Calculated properties

compound & space group & system & method & remark & axial ⁶³Cu hyperfine coupling b (A∥ = a + 2b) [MHz] \\
\hline
wurtzite ZnO & P6$_{3}$mc & sulfur–copper defect pair (S$_{\mathrm{O}}$–Cu$_{\mathrm{Zn}}$), charge +2, spin 1/2, about C1 symmetry, nucleus: Cu with 2 O at 1.82 Å, 1 S at 2.18 Å and 2 Zn at 2.59 to 2.72 Å, part of the defect and with the most spin & HSE & transition-metal guests' couplings missed their lab check; the orbital term is left out, and may be large & -211 \\